DFT results

cubic potassium tantalate (KTaO3) (Pm-3m), neutral O self-interstitial, 40-atom cell, from the pure elements by r2SCAN → formation energy E_f 2.08 eV
rhombohedral rubidium calcium chloride (RbCaCl3) (R3c), neutral antisite Ca on the Rb sublattice, 40-atom cell, from the pure elements by PBEsol → formation energy E_f 1.68 eV
In6P2As3Sb (P3m1), neutral In vacancy (site 2 of 6), 36-atom cell, from the pure elements by r²SCAN+SOC (remark: doubtful: it includes the strain energy of another functional's geometry) → formation energy E_f 1.94 eV
tetragonal Sn4AgSb5 (I4/mmm), neutral antisite Ag on the Sn sublattice (site 1 of 2), 50-atom cell, from the pure elements by r²SCAN-L (remark: doubtful: it includes the strain energy of another functional's geometry) → formation energy E_f 0.26 eV